First-principles data

r2SCAN meta-GGA predicts that Li₃YB₂O₆ (#14) has a bulk elastic modulus of 89 GPa.
r2SCAN meta-GGA predicts that Mg4RhAu2 (R-3m) has a bulk elastic modulus of 84 GPa.
r2SCAN meta-GGA predicts that Al₄W (#8) has a bulk elastic modulus of 126 GPa.
r2SCAN meta-GGA gives ZnNi₂MnN (#123) a bulk elastic modulus of 182 GPa.
r2SCAN meta-GGA gives YRu2AlC (Cmcm) a bulk elastic modulus of 163 GPa.
r2SCAN meta-GGA gives Ag₂Pt₅Mg (#139) a bulk elastic modulus of 185 GPa.
r2SCAN+U+rVV10 gives C₈H₁₆CoO₁₂ (#2) a bulk elastic modulus of 23 GPa.
r2SCAN meta-GGA gives OsBa₂H₆ (#225) a bulk elastic modulus of 46 GPa.
r2SCAN meta-GGA predicts that Sr2Cu4GaSi3 (P-4m2) has a bulk elastic modulus of 85 GPa.
r2SCAN meta-GGA predicts that ScNiLa₂S₅ (#36) has a bulk elastic modulus of 82 GPa.
r2SCAN meta-GGA gives BaBi2B4O10 (P21/c) a bulk elastic modulus of 84 GPa.
r2SCAN meta-GGA gives Fe3Rh4Zn (R-3m) a bulk elastic modulus of 212 GPa.
r2SCAN meta-GGA predicts that Au2AgIn (I-4m2) has a bulk elastic modulus of 114 GPa.
r2SCAN meta-GGA gives MnAlSi (I4mm) a bulk elastic modulus of 189 GPa.
r2SCAN meta-GGA predicts that Al₁₆Os₇Zr₆ (#225) has a bulk elastic modulus of 170 GPa.
r2SCAN meta-GGA predicts that GaAg₄La₅ (#123) has a bulk elastic modulus of 54 GPa.
r2SCAN meta-GGA gives Au₂Y₇Te₂ (#44) a bulk elastic modulus of 64 GPa.
r2SCAN meta-GGA predicts that Mo₃W (#12) has a bulk elastic modulus of 285 GPa.
r2SCAN meta-GGA gives MoIn₂O₆ (#136) a bulk elastic modulus of 189 GPa.
r2SCAN+rVV10 predicts that La5YBi6 (C2/m) has a bulk elastic modulus of 54 GPa.
r2SCAN+rVV10 gives ZrIn₃Sc₃Se₈ (#166) a bulk elastic modulus of 40 GPa.
r2SCAN+rVV10 gives HgZnSe2 (Pmn21) a bulk elastic modulus of 59 GPa.
r2SCAN meta-GGA gives InLa₃O₆ (#36) a bulk elastic modulus of 119 GPa.
r2SCAN+rVV10 gives RhCr₂Te₆ (#162) a bulk elastic modulus of 42 GPa.